MoNbAs3 in C2/m, -2.4% biaxial strain in the (100) plane by PBEsol => DOS within ~0.2 eV of EF 0.483 states/eV per atom, E_strained − E_unstrained 17.52 meV per atom, half-trace of the in-plane stress tensor (compression negative) -6.867 GPa